Task: estimate the r2SCAN meta-GGA result for ordered Ta<sub>0.5</sub>Nb<sub>0.5</sub>O<sub>2</sub> (space group P2<sub>1</sub>/c) (under biaxial strain of -1% in the (010) plane).
Answer: maximum first-shell bond length around oxygen 2.094 Å and strain component in the direction normal to (010) 1.188 %